First-principles data

Compound	Symmetry	Functional	Density [g/cm³]	Mean distance to the nearest neighbour [Å]	Lattice constant a [Å]	Lattice constant b [Å]	Lattice constant c [Å]	Mean distance from the Au site to its 14 nearest neighbours [Å]
orthorhombic Nb₆AgAu₃ intermetallic	#38	r²SCAN	11.80	2.831	4.792	4.793	15.39	3.037